{"compound": "ZrFePt2", "space_group": "No. 139", "method": "r2SCAN", "ΔHf [eV/atom]": -0.79}
{"compound": "Rb2Li2HfS4", "space_group": "No. 12", "method": "HSE06", "calculated smallest valence-to-conduction band separation at the same k-point [eV]": 2.46, "calculated energy gap including spin-orbit interaction [eV]": 2.45, "calculated minimum direct band gap with spin-orbit coupling [eV]": 2.45}